Relaxed structures from a DFT study of interstitial Ag in HfZrO4 (P-1)

They can include metastable forms and reference structures, such as a clean host or a free molecule. Learned potentials proposed many of the starting structures, and made any amorphous part.

A periodic cell (AgHf12O48Zr12, charge -3), relaxed in r2SCAN with forces of up to 0.22 eV/Å left:
73
Lattice="-6.0065 5.1987 -5.2178 -6.0416 -5.2094 -5.2139 -3.3502 0.0228 10.493" pbc="T T T"
O -8.549 -0.869 -6.963
Zr -10.247 0.225 -6.681
Hf -7.35 -2.37 -6.269
Hf -7.314 2.802 -6.266
O -9.064 1.757 -5.999
O -10.909 -1.26 -5.286
O -11.39 1.312 -5.062
O -6.265 1.301 -5.085
O -6.299 -3.941 -5.042
O -8.111 -1.695 -4.386
O -8.079 3.465 -4.355
Hf -9.814 -2.783 -4.086
Hf -9.83 2.444 -4.084
Zr -12.038 -0.164 -3.663
Zr -6.893 -0.192 -3.705
O -8.622 0.93 -3.41
O -5.303 -1.312 -2.692
O -10.432 -1.232 -2.707
O -5.312 3.828 -2.683
O -5.833 -3.828 -2.456
O -10.925 1.436 -2.455
O -5.823 1.353 -2.461
O -7.656 -0.859 -1.854
O -2.481 -0.851 -1.688
O -12.692 -0.73 -1.725
O -7.599 4.347 -1.715
Zr -9.352 0.308 -1.488
Zr -14.499 0.254 -1.388
Zr -4.224 0.254 -1.44
Hf -6.459 -2.322 -1.087
Hf -11.558 -2.22 -1.051
Hf -6.432 2.822 -1.028
O -8.12 -3.461 -0.753
O -8.139 1.772 -0.76
O -3.014 1.756 -0.723
O -4.846 -1.289 -0.07
O -10.015 -1.181 -0.092
O -10.484 1.319 0.151
O -5.341 1.304 0.154
O -7.267 -1.566 0.603
O -12.341 -1.702 0.856
O -7.149 3.465 0.901
Hf -8.805 -2.728 1.187
Hf -8.937 2.431 1.163
Zr -11.179 -0.156 1.559
Zr -0.899 -0.213 1.575
Zr -6.093 -0.211 1.659
O -7.805 0.864 1.776
O -7.752 -4.304 1.867
O -12.952 0.804 1.906
O -2.602 0.903 1.85
O -9.708 -1.332 2.504
O -4.395 -1.29 2.556
O -9.496 3.855 2.639
O -4.827 1.566 2.739
O -10.121 1.388 2.759
O -10.013 -3.819 2.875
O -7.189 -1.633 2.995
Zr -8.485 0.113 3.641
Zr -3.366 0.249 3.795
Hf -5.66 -2.295 4.246
O -7.441 2.082 4.34
O -7.262 -3.558 4.638
Ag -6.179 0.305 4.567
O -9.121 -1.352 5.21
O -3.86 -1.285 5.238
O -9.129 3.989 5.233
O -4.324 1.426 5.466
O -6.236 -1.926 6.315
Hf -8.02 2.415 6.342
Hf -8.048 -2.813 6.428
Zr -5.102 -0.192 6.883
O -6.788 1.029 7.235

A periodic cell (AgHf12O48Zr12, charge +3), relaxed in r2SCAN with forces of up to 0.19 eV/Å left:
73
Lattice="-6.0065 5.1987 -5.2178 -6.0416 -5.2094 -5.2139 -3.3502 0.0228 10.493" pbc="T T T"
O -8.578 -0.847 -6.978
Zr -10.285 0.241 -6.691
Hf -7.397 -2.367 -6.295
Hf -7.378 2.831 -6.279
O -9.105 1.785 -5.997
O -10.949 -1.266 -5.247
O -6.328 -3.917 -5.096
O -6.307 1.301 -5.086
O -11.399 1.289 -5.032
O -8.13 -1.746 -4.387
O -8.107 3.489 -4.343
Hf -9.845 -2.797 -4.15
Hf -9.809 2.421 -4.114
Zr -6.956 -0.208 -3.698
Zr -11.76 -0.178 -3.455
O -8.7 0.867 -3.378
O -5.359 -1.352 -2.709
O -5.416 3.865 -2.668
O -10.377 -1.379 -2.595
O -5.85 1.352 -2.489
O -5.92 -3.846 -2.443
O -10.921 1.388 -2.388
O -2.511 -0.844 -1.783
O -7.636 -0.859 -1.734
O -12.76 -0.799 -1.729
O -7.768 4.323 -1.711
Zr -4.243 0.22 -1.511
Zr -14.563 0.219 -1.437
Zr -9.311 0.261 -1.397
Hf -6.442 -2.336 -1.075
Hf -6.407 2.737 -1.075
O -8.272 -3.469 -0.814
O -3.079 1.768 -0.807
O -8.172 1.797 -0.726
O -4.944 -1.256 -0.098
O -10.073 -1.231 -0.014
O -5.412 1.297 0.1
O -10.542 1.323 0.182
O -7.313 -1.734 0.812
O -12.406 -1.703 0.892
O -7.213 3.532 0.899
Hf -9.077 -2.673 1.159
Hf -9.044 2.4 1.162
Zr -6.172 -0.198 1.483
Zr -0.919 -0.155 1.521
Zr -11.243 -0.158 1.596
O -7.717 -4.26 1.795
O -7.849 0.921 1.818
O -2.724 0.864 1.811
O -12.975 0.907 1.868
O -4.561 -1.325 2.474
O -9.565 3.91 2.528
O -9.633 -1.288 2.573
O -5.108 1.442 2.679
O -10.07 -3.803 2.752
O -10.125 1.416 2.793
O -6.782 -0.801 3.464
Zr -3.723 0.241 3.538
Zr -8.527 0.272 3.784
Hf -5.678 -2.358 4.199
Hf -5.638 2.86 4.235
O -7.378 -3.424 4.426
O -7.354 1.81 4.47
O -4.084 -1.223 5.117
O -9.178 -1.237 5.17
O -9.156 3.981 5.18
Ag -1.72 0.037 5.259
O -4.54 1.331 5.331
O -6.377 -1.723 6.082
Hf -8.106 -2.766 6.363
Hf -8.086 2.43 6.377
Zr -5.202 -0.178 6.778
O -6.907 0.91 7.061

A periodic cell (AgHf12O48Zr12, charge +2, atomic moments summing to 0.9 μB), relaxed in r2SCAN with forces of up to 0.23 eV/Å left:
73
Lattice="-6.0065 5.1987 -5.2178 -6.0416 -5.2094 -5.2139 -3.3502 0.0228 10.493" pbc="T T T"
O -8.486 -0.85 -6.967
Zr -10.218 0.222 -6.734
Hf -7.338 -2.396 -6.299
Hf -7.323 2.808 -6.306
O -9.105 1.792 -6.04
O -10.796 -1.238 -5.201
O -6.238 -3.914 -5.098
O -11.477 1.249 -5.133
O -6.279 1.295 -5.055
O -8.03 -1.789 -4.354
O -8.192 3.548 -4.447
Hf -10.052 2.41 -4.27
Hf -9.737 -2.828 -4.026
Zr -6.863 -0.264 -3.707
Zr -12.04 -0.212 -3.599
O -8.736 0.784 -3.518
O -5.318 -1.354 -2.714
O -10.44 -1.372 -2.624
Ag -8.002 2.529 -2.648
O -5.266 3.857 -2.65
O -5.827 -3.835 -2.5
O -10.95 1.357 -2.477
O -5.78 1.371 -2.418
O -7.653 -0.851 -1.784
O -2.473 -0.869 -1.774
O -12.741 -0.852 -1.694
O -7.531 4.345 -1.677
Zr -4.181 0.218 -1.497
Zr -9.415 0.138 -1.449
Zr -14.483 0.229 -1.439
Hf -6.529 -2.378 -1.1
O -8.221 -3.448 -0.774
O -3.03 1.765 -0.771
Hf -6.191 2.822 -0.835
O -8.055 1.678 -0.723
O -4.957 -1.269 -0.127
O -10.021 -1.286 -0.036
O -10.448 1.28 0.146
O -5.277 1.286 0.215
O -7.204 -1.754 0.849
O -12.324 -1.751 0.906
O -7.136 3.437 0.903
Hf -8.93 -2.813 1.161
Hf -8.919 2.407 1.156
Zr -0.799 -0.123 1.54
Zr -11.137 -0.212 1.584
Zr -6.053 -0.204 1.578
O -12.877 0.875 1.845
O -7.759 0.886 1.847
O -7.769 -4.34 1.851
O -2.566 0.858 1.865
O -4.458 -1.356 2.502
O -9.552 -1.345 2.561
O -9.527 3.853 2.566
O -10.066 -3.839 2.797
O -10.057 1.377 2.787
O -4.901 1.355 2.797
O -6.731 -0.842 3.494
Zr -8.47 0.24 3.776
Zr -3.36 0.242 3.773
Hf -5.571 -2.375 4.18
Hf -5.564 2.804 4.215
O -7.284 -3.433 4.46
O -7.301 1.771 4.485
O -3.957 -1.284 5.143
O -9.108 -1.251 5.173
O -9.136 3.947 5.218
O -4.467 1.28 5.397
O -6.277 -1.736 6.088
Hf -8.002 -2.777 6.361
Hf -8.001 2.414 6.396
Zr -5.109 -0.202 6.798
O -6.856 0.873 7.079

A periodic cell (AgHf12O48Zr12, charge +2, atomic moments summing to 0.9 μB), relaxed in r2SCAN with forces of up to 0.15 eV/Å left:
73
Lattice="-6.0065 5.1987 -5.2178 -6.0416 -5.2094 -5.2139 -3.3502 0.0228 10.493" pbc="T T T"
O -8.616 -0.96 -7.03
Zr -10.516 0.211 -6.903
Hf -7.272 -2.469 -6.289
Hf -7.29 2.838 -6.31
O -9.128 1.799 -6.091
O -10.924 -1.263 -5.326
Ag -8.563 0.007 -5.187
O -6.252 -3.94 -5.123
O -11.386 1.286 -5.104
O -6.21 1.271 -5.042
O -8.115 3.453 -4.419
O -8.007 -1.787 -4.278
Hf -9.845 -2.828 -4.059
Hf -9.862 2.476 -4.078
Zr -12.043 -0.211 -3.664
Zr -6.617 -0.203 -3.463
O -8.518 0.97 -3.339
O -5.364 3.853 -2.753
O -10.406 -1.321 -2.693
O -5.196 -1.393 -2.612
O -5.933 -3.8 -2.536
O -10.903 1.372 -2.471
O -5.729 1.363 -2.397
O -2.43 -0.841 -1.751
O -7.589 4.362 -1.757
O -12.718 -0.85 -1.735
O -7.562 -0.824 -1.704
Zr -14.455 0.215 -1.459
Zr -9.358 0.226 -1.447
Zr -4.127 0.242 -1.411
Hf -6.467 -2.377 -0.988
Hf -6.471 2.817 -1.02
O -8.19 -3.426 -0.756
O -8.17 1.751 -0.756
O -2.98 1.767 -0.736
O -9.996 -1.255 -0.043
O -4.877 -1.248 -0.026
O -10.489 1.288 0.168
O -5.335 1.301 0.181
O -12.314 -1.722 0.882
O -7.194 -1.739 0.894
O -7.182 3.458 0.865
Hf -8.915 2.402 1.145
Hf -8.926 -2.8 1.154
Zr -0.957 -0.223 1.475
Zr -11.127 -0.193 1.574
Zr -6.031 -0.181 1.586
O -7.759 -4.331 1.832
O -12.925 0.852 1.828
O -2.654 0.862 1.816
O -7.769 0.882 1.861
O -9.581 -1.342 2.598
O -4.431 -1.324 2.56
O -9.526 3.851 2.555
O -10.049 -3.844 2.782
O -10.081 1.354 2.819
O -4.915 1.391 2.785
O -6.718 -0.833 3.514
Zr -8.442 0.241 3.79
Zr -3.324 0.242 3.774
Hf -5.553 -2.366 4.19
Hf -5.529 2.838 4.194
O -7.284 -3.426 4.449
O -7.262 1.785 4.474
O -9.098 -1.256 5.23
O -3.98 -1.26 5.164
O -9.109 3.94 5.16
O -4.458 1.304 5.395
O -6.287 -1.744 6.102
Hf -8.01 -2.793 6.334
Hf -7.973 2.424 6.361
Zr -5.114 -0.199 6.784
O -6.857 0.877 7.095

A periodic cell (AgHf12O48Zr12, charge +1), relaxed in r2SCAN with forces of up to 0.17 eV/Å left:
73
Lattice="-6.0065 5.1987 -5.2178 -6.0416 -5.2094 -5.2139 -3.3502 0.0228 10.493" pbc="T T T"
O -8.536 -0.86 -7.034
Zr -10.258 0.238 -6.73
Hf -7.399 -2.389 -6.305
Hf -7.335 2.811 -6.265
O -9.068 1.76 -6.02
O -10.923 -1.261 -5.336
O -6.275 -3.891 -5.103
O -11.393 1.31 -5.106
O -6.277 1.279 -5.137
O -8.128 -1.734 -4.417
O -8.087 3.468 -4.383
Hf -9.85 -2.801 -4.13
Hf -9.815 2.414 -4.127
Zr -12.057 -0.171 -3.72
Zr -6.931 -0.213 -3.725
O -8.648 0.892 -3.436
O -10.473 -1.319 -2.737
O -5.322 -1.326 -2.746
O -5.314 3.862 -2.732
O -5.84 -3.827 -2.5
O -10.936 1.386 -2.495
O -5.817 1.376 -2.52
O -7.632 -0.854 -1.814
O -2.488 -0.859 -1.751
O -12.722 -0.74 -1.768
O -7.603 4.363 -1.769
Zr -9.346 0.244 -1.52
Zr -4.255 0.245 -1.535
Zr -14.477 0.273 -1.432
Hf -6.463 -2.366 -1.107
Hf -11.617 -2.249 -1.126
Hf -6.441 2.834 -1.086
O -8.186 -3.431 -0.809
O -8.166 1.768 -0.802
O -3.061 1.753 -0.81
O -4.892 -1.254 -0.117
O -10.046 -1.249 -0.127
O -10.49 1.29 0.113
O -5.378 1.294 0.106
O -7.237 -1.695 0.745
O -12.371 -1.729 0.799
O -7.182 3.474 0.838
Hf -8.92 -2.777 1.083
Hf -8.902 2.41 1.09
Zr -11.22 -0.195 1.501
Zr -6.036 -0.227 1.486
Zr -0.895 -0.179 1.518
O -7.784 -4.284 1.821
O -12.918 0.895 1.834
O -7.786 0.859 1.794
O -2.647 0.892 1.798
O -9.642 -1.329 2.476
O -4.468 -1.31 2.529
O -9.488 3.838 2.598
O -10.143 1.393 2.714
O -10.059 -3.826 2.805
O -4.963 1.399 2.753
O -6.929 -1.093 3.281
Zr -8.677 0.22 3.612
Zr -3.31 0.244 3.721
Hf -5.548 -2.423 4.163
O -7.487 2.004 4.276
O -7.267 -3.461 4.501
Ag -6.271 0.299 4.75
O -9.164 -1.244 5.117
O -3.964 -1.275 5.166
O -9.139 3.997 5.189
O -4.416 1.296 5.394
O -6.293 -1.716 6.098
Hf -8.064 2.453 6.339
Hf -8.049 -2.77 6.352
Zr -5.003 -0.23 6.947
O -6.82 0.934 7.05

A periodic cell (AgHf12O48Zr12, atomic moments summing to 0.8 μB), relaxed in r2SCAN with forces of up to 0.22 eV/Å left:
73
Lattice="-6.0065 5.1987 -5.2178 -6.0416 -5.2094 -5.2139 -3.3502 0.0228 10.493" pbc="T T T"
O -8.469 -0.799 -6.962
Zr -10.239 0.217 -6.647
Hf -7.351 -2.313 -6.313
Hf -7.318 2.776 -6.227
O -9.033 1.684 -5.926
O -10.937 -1.266 -5.233
O -6.238 1.253 -5.091
O -6.144 -3.867 -5.022
O -11.397 1.27 -5.038
O -8.123 -1.784 -4.399
O -8.03 3.338 -4.276
Hf -9.867 -2.81 -4.089
Hf -9.802 2.367 -4.077
Zr -6.974 -0.236 -3.716
Zr -12.058 -0.22 -3.621
Zr -6.784 4.959 -3.548
O -8.695 0.804 -3.381
O -10.462 -1.376 -2.656
O -5.415 -1.367 -2.738
O -5.24 3.795 -2.608
O -5.9 1.345 -2.496
O -5.801 -3.864 -2.404
O -10.95 1.341 -2.436
O -2.756 -1.199 -2.001
O -12.765 -0.89 -1.707
O -7.635 -0.88 -1.739
O -7.603 4.331 -1.7
Zr -4.431 0.163 -1.601
Zr -14.502 0.208 -1.407
Zr -9.36 0.208 -1.446
Hf -6.497 -2.419 -1.025
Hf -6.45 2.809 -1.006
O -3.225 1.933 -0.914
O -8.18 1.744 -0.753
O -8.206 -3.476 -0.745
Ag -2.001 0.211 -0.541
O -4.912 -1.301 -0.093
O -10.019 -1.283 -0.049
O -5.391 1.254 0.136
O -10.495 1.285 0.182
O -12.304 -1.767 0.92
O -7.228 -1.762 0.864
O -7.2 3.45 0.884
Hf -8.954 -2.827 1.155
Hf -8.925 2.393 1.153
Zr -11.151 -0.199 1.58
Zr -6.034 -0.236 1.551
O -7.75 0.876 1.839
O -2.602 0.892 1.836
O -7.796 -4.342 1.87
O -12.873 0.895 1.897
O -4.427 -1.353 2.528
O -9.565 -1.337 2.552
O -9.585 3.872 2.578
O -10.109 -3.812 2.795
O -4.934 1.349 2.761
O -10.033 1.378 2.796
O -6.745 -0.882 3.446
Zr -3.353 0.219 3.739
Zr -8.454 0.238 3.769
Hf -5.571 -2.387 4.158
Hf -5.55 2.812 4.203
O -7.261 -3.47 4.474
O -7.249 1.724 4.498
O -3.991 -1.281 5.156
O -9.145 -1.243 5.158
O -8.971 3.875 5.251
O -4.474 1.265 5.38
O -6.341 -1.686 5.977
Hf -7.993 -2.79 6.384
Hf -8.012 2.399 6.394
Zr -5.144 -0.251 6.764
O -6.881 0.841 7.092

A periodic cell (AgHf12O48Zr12, charge -1), relaxed in r2SCAN with forces of up to 0.11 eV/Å left:
73
Lattice="-6.0065 5.1987 -5.2178 -6.0416 -5.2094 -5.2139 -3.3502 0.0228 10.493" pbc="T T T"
O -8.658 -0.929 -7.035
Zr -10.314 0.217 -6.661
Hf -7.415 -2.418 -6.372
Hf -7.41 2.837 -6.3
O -9.094 1.701 -5.932
O -10.983 -1.312 -5.321
O -6.318 -3.907 -5.107
O -11.457 1.276 -5.071
O -6.329 1.316 -5.094
O -8.17 -1.76 -4.442
O -8.175 3.479 -4.399
Hf -9.863 2.365 -4.1
Zr -12.117 -0.265 -3.711
Zr -6.971 -0.243 -3.719
O -8.694 0.853 -3.408
O -10.492 -1.376 -2.738
O -5.394 -1.404 -2.733
O -5.373 3.842 -2.729
O -5.923 -3.888 -2.472
O -10.994 1.299 -2.45
O -5.891 1.335 -2.5
O -12.855 -0.964 -1.883
O -7.681 -0.904 -1.801
O -2.62 -0.936 -1.847
O -7.681 4.318 -1.779
Zr -9.392 0.177 -1.497
Zr -4.307 0.194 -1.54
Hf -6.53 -2.408 -1.072
Hf -6.514 2.794 -1.097
O -8.281 -3.454 -0.835
O -8.213 1.722 -0.811
O -3.096 1.697 -0.833
O -12.947 1.128 -0.327
O -10.131 -1.302 -0.153
O -4.962 -1.302 -0.101
O -5.416 1.247 0.102
O -10.418 1.274 0.186
O -12.444 -1.726 0.806
O -7.315 -1.726 0.812
O -7.205 3.375 0.801
Hf -9.076 -2.856 1.049
Hf -3.835 2.376 1.059
Hf -8.934 2.401 1.151
Zr -11.345 -0.171 1.497
Zr -6.06 -0.216 1.539
Zr -0.944 -0.218 1.507
O -7.923 -4.512 1.627
O -7.808 0.854 1.832
O -2.685 0.858 1.785
O -12.895 1.033 2.098
O -9.812 -1.277 2.42
O -4.483 -1.394 2.526
O -9.637 3.851 2.533
O -10.326 -3.898 2.669
O -4.974 1.373 2.686
O -10.115 1.403 2.792
Ag -7.901 -2.301 3.332
O -6.6 -0.624 3.582
Zr -8.504 -4.92 3.683
Zr -3.417 0.208 3.695
Zr -8.561 0.351 3.763
Hf -5.625 2.824 4.101
Hf -5.506 -2.504 4.274
O -7.401 1.835 4.426
O -4.017 -1.298 5.154
O -9.244 -1.173 5.152
O -9.216 3.973 5.158
O -4.587 1.248 5.281
O -6.42 -1.765 6.008
Hf -8.109 2.423 6.35
Hf -8.09 -2.878 6.358
Zr -5.207 -0.222 6.745
O -6.981 0.855 7.005

A periodic cell (AgHf12O48Zr12, charge -3), relaxed in r2SCAN with forces of up to 0.20 eV/Å left:
73
Lattice="-6.0065 5.1987 -5.2178 -6.0416 -5.2094 -5.2139 -3.3502 0.0228 10.493" pbc="T T T"
O -8.528 -0.918 -6.986
Zr -10.256 0.208 -6.687
Hf -7.319 -2.429 -6.309
Hf -7.335 2.799 -6.307
O -9.031 1.704 -6.004
O -10.873 -1.287 -5.304
O -6.295 -3.895 -5.103
O -6.239 1.276 -5.105
O -11.366 1.395 -5.11
O -8.096 3.474 -4.464
O -8.083 -1.741 -4.392
Hf -9.837 -2.785 -4.125
Hf -9.794 2.388 -4.123
Zr -6.901 -0.209 -3.713
Zr -12.017 -0.075 -3.548
O -8.597 0.887 -3.429
O -5.313 -1.356 -2.722
O -10.381 -1.348 -2.66
O -5.286 3.875 -2.715
O -5.841 -3.873 -2.483
O -5.793 1.403 -2.495
O -10.791 1.372 -2.406
O -7.681 4.211 -1.935
O -2.502 -0.881 -1.817
O -7.544 -0.756 -1.8
O -12.702 -0.827 -1.684
Zr -14.411 0.249 -1.562
Zr -9.32 0.197 -1.459
Zr -4.202 0.243 -1.537
Hf -6.445 -2.347 -1.112
O -8.262 -3.228 -1.008
Hf -6.439 2.842 -1.021
O -8.162 1.747 -0.751
O -3.026 1.758 -0.823
O -10.016 -1.275 -0.052
O -4.843 -1.241 -0.137
O -5.328 1.26 0.082
O -10.486 1.224 0.193
O -7.227 -1.61 0.681
Ag -8.277 4.933 0.738
O -12.362 -1.73 0.857
O -7.012 3.159 0.988
Hf -8.833 -2.867 1.07
Hf -8.94 2.257 1.157
Zr -5.999 -0.216 1.485
Zr -0.876 -0.228 1.479
Zr -11.145 -0.271 1.59
O -2.62 0.878 1.724
O -7.81 0.762 1.823
O -12.841 0.902 1.957
O -7.305 -3.532 2.324
O -4.48 -1.34 2.442
O -9.573 -1.4 2.553
O -9.629 3.68 2.581
O -4.962 1.393 2.676
O -10.097 -3.869 2.763
O -10.066 1.267 2.808
O -6.74 -0.859 3.449
Zr -3.346 0.244 3.643
Zr -8.459 0.201 3.767
Hf -5.687 -2.433 4.132
Hf -5.522 2.821 4.152
O -7.306 1.782 4.411
O -7.224 -3.597 4.714
O -4.128 -1.365 5.066
O -9.11 -1.273 5.16
O -9.115 3.943 5.163
O -4.584 1.339 5.295
O -6.373 -1.701 6.067
Hf -8.027 2.425 6.343
Hf -8.032 -2.838 6.404
Zr -5.084 -0.201 6.736
O -6.858 0.901 7.026

A periodic cell (AgHf12O48Zr12, charge -3, atomic moments summing to 1.5 μB), relaxed in r2SCAN with forces of up to 0.31 eV/Å left:
73
Lattice="-6.0065 5.1987 -5.2178 -6.0416 -5.2094 -5.2139 -3.3502 0.0228 10.493" pbc="T T T"
O -8.551 -0.879 -7.009
Zr -10.265 0.191 -6.693
Hf -7.542 -2.491 -6.348
Hf -7.328 2.796 -6.301
O -9.117 1.768 -6.039
O -10.908 -1.3 -5.291
O -6.434 1.306 -5.175
O -11.389 1.273 -5.06
O -6.277 -4.024 -5.049
O -8.186 -1.73 -4.403
O -8.13 3.479 -4.387
Hf -9.819 2.395 -4.108
Hf -9.828 -2.864 -4.029
Zr -12.046 -0.222 -3.669
Zr -6.854 -0.245 -3.742
Zr -6.904 4.926 -3.644
O -8.642 0.888 -3.419
O -5.377 -1.519 -2.653
O -10.46 -1.358 -2.673
O -5.338 3.804 -2.675
O -5.846 1.332 -2.459
O -10.944 1.38 -2.456
O -5.862 -3.93 -2.429
O -7.636 -0.893 -1.781
O -12.702 -0.794 -1.76
O -2.456 -0.848 -1.746
O -7.637 4.285 -1.718
Zr -4.174 0.245 -1.58
Zr -9.336 0.227 -1.507
Zr -14.47 0.182 -1.409
Hf -6.458 -2.391 -1.046
Hf -6.428 2.783 -1.043
O -8.165 1.738 -0.768
O -8.158 -3.48 -0.729
O -2.976 1.517 -0.475
O -9.992 -1.251 -0.096
O -4.902 -1.265 -0.063
O -10.469 1.256 0.117
O -5.396 1.302 0.171
O -12.382 -1.613 0.733
O -7.213 -1.723 0.836
O -7.184 3.449 0.871
Hf -8.916 -2.793 1.149
Hf -8.937 2.401 1.135
Zr -11.161 -0.208 1.521
Zr -6.025 -0.217 1.561
O -7.741 -4.331 1.824
O -7.781 0.86 1.812
O -12.968 0.772 1.855
O -2.584 0.9 1.973
O -9.635 -1.33 2.473
O -4.435 -1.338 2.556
O -9.437 3.82 2.617
O -10.148 1.389 2.71
O -9.906 -3.813 2.848
O -4.947 1.338 2.788
O -6.792 -0.924 3.443
Zr -8.571 0.22 3.722
Zr -3.345 0.225 3.805
Hf -5.574 -2.378 4.229
Hf -5.56 2.848 4.164
O -7.35 1.917 4.319
O -7.294 -3.477 4.481
O -9.312 -1.428 5.06
O -3.955 -1.278 5.186
O -9.126 3.913 5.215
O -4.432 1.388 5.386
Ag -7.386 -0.197 6.033
O -6.188 -2.03 6.196
Hf -8.086 -2.918 6.381
Hf -7.945 2.351 6.355
Zr -5.01 -0.093 6.922
O -6.41 1.704 7.637

A periodic cell (AgHf12O48Zr12, atomic moments summing to 0.8 μB), relaxed in r2SCAN with forces of up to 0.14 eV/Å left:
73
Lattice="-6.0065 5.1987 -5.2178 -6.0416 -5.2094 -5.2139 -3.3502 0.0228 10.493" pbc="T T T"
O -8.527 -0.829 -7.013
Zr -10.26 0.266 -6.68
Hf -7.395 -2.384 -6.314
Hf -7.413 2.806 -6.306
O -9.06 1.696 -5.894
O -10.933 -1.252 -5.302
O -6.431 -3.856 -5.168
O -11.411 1.297 -5.073
O -6.258 1.258 -5.076
O -8.159 -1.704 -4.421
O -8.149 3.492 -4.399
Hf -9.854 -2.798 -4.123
Hf -9.833 2.401 -4.078
Zr -12.055 -0.206 -3.659
Zr -6.952 -0.225 -3.688
O -8.656 0.902 -3.362
O -5.372 -1.364 -2.719
O -10.472 -1.336 -2.683
O -5.298 3.824 -2.717
O -5.816 -3.859 -2.496
O -5.838 1.35 -2.469
O -10.975 1.366 -2.446
O -12.806 -0.881 -1.761
O -7.656 -0.867 -1.763
O -2.537 -0.888 -1.823
O -7.612 4.35 -1.795
Zr -9.37 0.25 -1.471
Zr -4.255 0.211 -1.497
Hf -6.48 -2.38 -1.074
Hf -6.452 2.841 -1.075
O -8.201 -3.441 -0.8
O -8.174 1.77 -0.78
O -3.099 1.775 -0.837
O -4.912 -1.272 -0.102
O -10.013 -1.242 -0.06
O -5.385 1.298 0.132
O -10.491 1.313 0.175
Ag -13.413 -0.207 0.634
O -7.229 -1.724 0.829
O -7.203 3.496 0.82
O -12.175 -1.917 0.994
Hf -8.956 -2.796 1.086
Hf -8.907 2.433 1.106
Zr -6.044 -0.195 1.526
Zr -0.906 -0.193 1.487
Zr -10.979 -0.151 1.679
O -7.798 -4.31 1.785
O -7.766 0.9 1.825
O -2.637 0.911 1.793
O -12.648 1.215 2.082
O -4.457 -1.327 2.516
O -9.606 3.875 2.484
O -9.506 -1.33 2.573
O -10.165 -3.781 2.692
O -4.942 1.39 2.738
O -9.991 1.38 2.819
O -6.714 -0.796 3.459
Zr -8.62 -4.942 3.627
Zr -3.346 0.235 3.703
Zr -8.432 0.252 3.796
Hf -5.603 -2.354 4.157
Hf -5.538 2.825 4.168
O -7.372 -3.331 4.361
O -7.281 1.796 4.484
O -4.009 -1.258 5.116
O -9.266 3.888 5.1
O -9.168 -1.239 5.169
O -4.468 1.281 5.314
O -6.373 -1.668 6.005
Hf -8.087 -2.763 6.311
Hf -8.054 2.32 6.394
Zr -5.165 -0.205 6.727
O -6.931 0.817 7.047
